Computed values

Compound & Functional & Remark & Result \\
\hline
amorphous Fe67B17P16 & DFT (r2SCAN) & a learned potential made the glass & vibrational specific heat (harmonic, T = 100 K) 0.241 kJ/(kg K); vibrational specific heat (harmonic, T = 150 K) 0.347 kJ/(kg K); vibrational specific heat (harmonic, T = 200 K) 0.413 kJ/(kg K); vibrational specific heat (harmonic, T = 250 K) 0.454 kJ/(kg K); vibrational specific heat (harmonic, T = 300 K) 0.481 kJ/(kg K); vibrational specific heat (harmonic, T = 400 K) 0.513 kJ/(kg K) \\
a-In$_{20}$Ge$_{19}$Te$_{61}$ & r2SCAN with HSE06's shift & a learned potential made the glass & refractive index n at λ = 1550 nm 4.173 \\